Zn3STe2 [P63mc] / DFT (LDA) / E_f: -0.49 eV/atom
MgZnCdSe3 [P1] / MACE-MPA-0 (machine-learned potential) / E_f: -0.86 eV/atom
ZnCuSn2P3Sb [P1] / hybrid DFT (HSE06) / E_f: -0.07 eV/atom
Sn3CdSSe3 [R3m] / hybrid DFT (HSE06) (remark: doubtful: it includes the strain energy of another functional's geometry) / E_f: -0.43 eV/atom
NbW [Cmmm] / rMS-RPBEl / E_f: -0.05 eV/atom
LiCu2P2 [I4/mmm] / DFT (r2SCAN) / E_f: -0.39 eV/atom
BaSrAuP [F-43m] / DFT (PBEsol) / E_f: -0.88 eV/atom
La3Ag2Al [P-3m1] / DFT (r2SCAN) / E_f: -0.31 eV/atom
InSiTe3 [P-31m] / SevenNet-l3i5+D3(BJ) (machine-learned potential) / E_f: -0.20 eV/atom
Mg8Ir2MnCu [P422] / AM05 (remark: not the ground state; doubtful: it includes the strain energy of another functional's geometry) / E_f: -0.09 eV/atom
YZrO2 [P4/mmm] / OFR2 / E_f: -2.64 eV/atom
CdGe2As2 [R-3m] / rev-vdW-DF2 / E_f: 0.01 eV/atom
IrCu3 [P-6m2] / MACE-MPA-0 (machine-learned potential) / E_f: 0.07 eV/atom
Ba2SrMg2As4 [C2/m] / r2SCAN+rVV10 / E_f: -1.22 eV/atom
BaLaNi2P2 [P-3m1] / AM05 / E_f: -0.99 eV/atom
Y2IrCuC [P4/mmm] / PET-OMat-S (machine-learned potential) / E_f: -0.50 eV/atom
ScRbO2 [R-3m] / RPA@r2SCAN / E_f: -2.69 eV/atom
MgZnSe2 [R-3m] / SCAN+rVV10 / E_f: -0.92 eV/atom
MgCd4S2Te3 [R3m] / DFT (PBEsol) / E_f: -0.54 eV/atom
SrCa3Ga2 [P4mm] / r2SCAN+SOC / E_f: -0.34 eV/atom
PtAlSn [F-43m] / DFT (PBEsol) / E_f: -0.67 eV/atom
Zr5WC3 [P3m1] / DFT (r2SCAN) / E_f: -0.58 eV/atom
LaSi2TaO8 [I-4m2] / hybrid DFT (HSE06) (remark: doubtful: it includes the strain energy of another functional's geometry) / E_f: -2.95 eV/atom
TaCr7 [I4/mmm] / r2SCAN-L / E_f: 0.12 eV/atom
Hf2NiSi2 [Immm] / SevenNet-0 (machine-learned potential) / E_f: -0.85 eV/atom
Zr3MoCN3 [Amm2] / hybrid DFT (HSE06) (remark: doubtful: it includes the strain energy of another functional's geometry) / E_f: -1.27 eV/atom
PdCu4 [I4/m] / DFT (LDA) / E_f: -0.06 eV/atom
Pt4AlGa3Ge4 [P-43m] / hybrid DFT (HSE06) / E_f: -0.62 eV/atom
Ca2YS3 [P-3m1] / mBEEF / E_f: -2.30 eV/atom
NiSi [Immm] / DFT (LDA) / E_f: -0.42 eV/atom; vs lab value: NiSi (Pnma): formation enthalpy = -83.9 kJ/mol (298 K)
Sr3CaO4 [Cmmm] / DFT (r2SCAN) / E_f: -3.01 eV/atom
ScTiCu4Al2 [P4/mmm] / r2SCAN+rVV10 / E_f: -0.40 eV/atom